1. RbBeBr3 [Cmc21]: PBEsol ε∞ (isotropic average) 2.943, long-wavelength refractive index n∞ averaged over polarisation directions 1.716
2. Sr2AlVO6 [Fm-3m]: HLE16 (remark: doubtful) ε∞ (isotropic average) 5.876, long-wavelength refractive index n∞ averaged over polarisation directions 2.424
3. BaSr3Mg2AsP3 [Cm]: PBEsol (remark: doubtful) ε∞ (isotropic average) 8.561, long-wavelength refractive index n∞ averaged over polarisation directions 2.926
4. Cs3H2Br [P-3m1]: r²SCAN ε∞ (isotropic average) 2.693, long-wavelength refractive index n∞ averaged over polarisation directions 1.641, double refraction (ne − no) 0.009
5. MgPbP2 [I-42d]: GAM (remark: doubtful) ε∞ (isotropic average) 11.19, long-wavelength refractive index n∞ averaged over polarisation directions 3.345
6. In4SnO8 [C2/m]: r²SCAN ε∞ (isotropic average) 4.043, long-wavelength refractive index n∞ averaged over polarisation directions 2.011
7. Ga4SiO8 [C2/m]: r²SCAN+D4 ε∞ (isotropic average) 3.469, long-wavelength refractive index n∞ averaged over polarisation directions 1.863
8. SrTiO3 [R-3]: r²SCAN+D3(BJ)-ATM ε∞ (isotropic average) 4.303, long-wavelength refractive index n∞ averaged over polarisation directions 2.074, double refraction (ne − no) -0.199 [observed: SrTiO3 (cubic, Pm-3m): refractive index 2.41 (298 K); SrTiO3 (perovskite, Pm-3m): electronic permittivity 5.2; SrTiO3 (phase not stated): size of the birefringence 0.0024 (single crystal, fully 18O-substituted, approximate low-temperature maximum, under 1.40 kV/cm along [110], rotating analyzer)]
9. BeZn4Se4Te [Cm]: PBEsol (remark: doubtful) ε∞ (isotropic average) 7.547, long-wavelength refractive index n∞ averaged over polarisation directions 2.747
10. double perovskite Na2LiAlH6: r²SCAN ε∞ (isotropic average) 3.319, long-wavelength refractive index n∞ averaged over polarisation directions 1.822, double refraction (ne − no) 0.000
11. NaLuO2 [P63/mmc]: AM05 ε∞ (isotropic average) 3.680, long-wavelength refractive index n∞ averaged over polarisation directions 1.918, double refraction (ne − no) -0.259
12. MgCaZn3Te5 [Imm2]: SG4 ε∞ (isotropic average) 7.331, long-wavelength refractive index n∞ averaged over polarisation directions 2.708
13. Y2Ag2Se3S [Cm], at 2 GPa: r²SCAN+D3(BJ) ε∞ (isotropic average) 7.014, long-wavelength refractive index n∞ averaged over polarisation directions 2.648
14. Ba2La2O2Se3 [C2/m]: r²SCAN ε∞ (isotropic average) 4.976, long-wavelength refractive index n∞ averaged over polarisation directions 2.231
15. KB2NbO6 [R-3]: r²SCAN+D3(BJ) ε∞ (isotropic average) 3.421, long-wavelength refractive index n∞ averaged over polarisation directions 1.849, double refraction (ne − no) -0.324
16. Rb2AgInCl6 double perovskite [Fm-3m]: PBEsol (remark: doubtful) ε∞ (isotropic average) 3.860, long-wavelength refractive index n∞ averaged over polarisation directions 1.965
17. BeMgCd2Te2Se2 [Cmm2]: PBEsol (remark: doubtful) ε∞ (isotropic average) 7.274, long-wavelength refractive index n∞ averaged over polarisation directions 2.697
18. scheelite LuNbO4, biaxially strained by +1% in the (001) plane, cell otherwise fixed: r²SCAN+D3(BJ)-ATM ε∞ (isotropic average) 4.548, long-wavelength refractive index n∞ averaged over polarisation directions 2.133, double refraction (ne − no) -0.085
19. Mg5CdHfO8 [Immm]: PBEsol ε∞ (isotropic average) 3.695, long-wavelength refractive index n∞ averaged over polarisation directions 1.922
20. GeZr2C3 [P3m1]: PBEsol (remark: doubtful) ε∞ (isotropic average) 17.58, long-wavelength refractive index n∞ averaged over polarisation directions 4.192
21. Mg3Hf2TiIr3Al3 [Imm2], (001) plane strained biaxially by -0.75%: PBEsol (remark: doubtful) ε∞ (isotropic average) 19.16, long-wavelength refractive index n∞ averaged over polarisation directions 4.377
22. Au2SnGeBr6 [R-3]: r²SCAN (remark: doubtful: the cell's symmetry or starting geometry may have kept it from a lower structure) ε∞ (isotropic average) 6.510
23. NaCaAlH6 [F-43m]: EV93 ε∞ (isotropic average) 3.681, long-wavelength refractive index n∞ averaged over polarisation directions 1.919, double refraction (ne − no) 0.000
24. Ag2GaAlO4 [Pnnm]: PBEsol (remark: doubtful) ε∞ (isotropic average) 6.164, average lattice thermal conductivity at 300 K 21.24 W/mK, average lattice thermal conductivity of the isotopically pure crystal at 300 K 21.56 W/mK, long-wavelength refractive index n∞ averaged over polarisation directions 2.483
25. Hf2Pt2GaSb [I-42d]: PBEsol (remark: doubtful) ε∞ (isotropic average) 16.95, average lattice thermal conductivity at 300 K 11.97 W/mK, in-plane (⊥ c) lattice thermal conductivity at 300 K 12.18 W/mK, lattice thermal conductivity parallel to c (300 K) 11.56 W/mK, average lattice thermal conductivity of the isotopically pure crystal at 300 K 12.07 W/mK, long-wavelength refractive index n∞ averaged over polarisation directions 4.117
26. B2PAs [I-42d], [110] axis strained uniaxially by -1.5%: PBEsol (remark: doubtful) ε∞ (isotropic average) 9.695, long-wavelength refractive index n∞ averaged over polarisation directions 3.114
27. Ba2CaSrTaNbO9 [P3m1]: r²SCAN+D3(BJ) ε∞ (isotropic average) 4.093, long-wavelength refractive index n∞ averaged over polarisation directions 2.023, double refraction (ne − no) -0.067
28. SrHOBr [P3m1]: r²SCAN ε∞ (isotropic average) 2.977, long-wavelength refractive index n∞ averaged over polarisation directions 1.725, double refraction (ne − no) -0.041
29. Rb2ZrCl2Br4 [C2/m], +1% uniaxial strain along [010]: PBEsol ε∞ (isotropic average) 3.474, long-wavelength refractive index n∞ averaged over polarisation directions 1.864
30. AuNO3 [R-3c]: PBEsol (remark: doubtful) ε∞ (isotropic average) 7.382, long-wavelength refractive index n∞ averaged over polarisation directions 2.717
31. Ru3As7P5 [P1], uniaxially strained by +3% along [010], zero transverse strain: PBEsol (remark: doubtful) ε∞ (isotropic average) 21.62, long-wavelength refractive index n∞ averaged over polarisation directions 4.649
32. Pb3Zn2S2Te3 [Cm]: PBEsol (remark: doubtful) ε∞ (isotropic average) 13.00, long-wavelength refractive index n∞ averaged over polarisation directions 3.606